Calculated properties

With rev-vdW-DF2, we obtain for the reaction Rh(acac)(cod)* → Rh(cod)* + acac* on Rh(211) precovered with 4.5 Si per nm² (1.78 nm² cell, acac: acetylacetonate, cod: 1,5-cyclooctadiene) (remark: this method missed its lab check on clean surfaces' barriers; the clean surface was searched harder than the layer; only an estimate, as no saddle converged; it binds differently on the clean surface) a change in transition-state energy from the clean surface, with both energies relative to the gas of 0.42 eV.
Calculations on the elementary step CH3CH2I* → CH2CH2I* + H* on Br-covered Mo(110) with 5.3 preadsorbed Br atoms per nm² (periodic surface cell of 1.12 square nanometres) with RPBE//rev-vdW-DF2 (remark: the layer rearranges into a higher form than its reference, and a lower one may exist; the clean surface's value is doubtful; the saddle is mainly another motion than the bond's breaking; further bonds break past the saddle; the top lies below the separated reactants or products) yield a change in transition-state energy from the clean surface, with both energies relative to the gas of 0.99 eV.
Calculations on the reaction Ru(acac)2(CO)2* → Ru(acac)(CO)2* + acac* on Ru(10-15) precovered with 4.1 CH3 per nm² (1.69 nm² cell, acac: acetylacetonate) with optB88-vdW//rev-vdW-DF2 (remark: the same calculation in rev-vdW-DF2 missed its lab check on clean surfaces' barriers; the clean surface was searched harder than the layer; DFT didn't follow the whole path; the clean surface's value is doubtful) yield a change in transition-state energy from the clean surface, with both energies relative to the gas of 1.36 eV.
With RPBE//rev-vdW-DF2, we obtain for the reaction CH3CH2I* → CH3CHI* + H* on Ir(111) precovered with 1.9 (MeCp) per nm² (1.61 nm² cell) (remark: the barrier may be too high, as the path starts above the reactants' lowest state; the clean surface's cell may differ in width) a change in transition-state energy from the clean surface, with both energies relative to the gas of 0.81 eV.
With r²SCAN+rVV10//rev-vdW-DF2, we obtain for the reaction SiCl4* → SiCl3* + Cl* on Si-terminated PtSi(011) (axes b < a < c) precovered with 3.8 PF3 per nm² (1.58 nm² cell) (remark: the same calculation in rev-vdW-DF2 missed its lab check on clean surfaces' barriers; the layer has a lower arrangement that the search missed; the barrier may be too high, as the path starts above the reactants' lowest state; the surface itself rearranges; the layer rearranges into a higher form than its reference, and a lower one may exist; it binds differently on the clean surface) a change in transition-state energy from the clean surface, with both energies relative to the gas of 0.68 eV.